- Cr3Co4Ge2 in P-3m1: DFT-PBEsol net magnetization 0.77 μB/atom
- Cd2AlBiO6 in R3: DFT-HSE06 a 5.431 angstrom, c lattice constant 13.65 angstrom, ρ_calc 7.951 g/cc, average nearest-neighbor distance 2.001 angstrom
- NaMgSb in F-43m: rSCAN directional harmonic mean hole mass ⟨1/mh*⟩⁻¹ 0.280 m_e
- PtNO2F6 in Cmmm, at 4.5 GPa: HSE06+D3(BJ) net magnetization 0.10 μB/atom
- WRuIr2 in I-4m2, same cell size and shape as WRuNi2: DFT-r2SCAN (remark: without LO-TO splitting) highest-frequency Γ mode without LO–TO splitting 252 cm⁻¹
- HfSnS2Te2 in P3m1: optB88-vdW (remark: without LO-TO splitting) highest-frequency Γ mode without LO–TO splitting 280 cm⁻¹
- Cs3H2F in Immm: DFT-r2SCAN (remark: without LO-TO splitting) highest-frequency Γ mode without LO–TO splitting 612 cm⁻¹
- VTa3 in P4/mmm, same cell size and shape as VW3: DFT-PBEsol ab-plane ρ × λ 3.850 10⁻¹⁶ Ω m², ρλ along the c-axis 3.673 10⁻¹⁶ Ω m²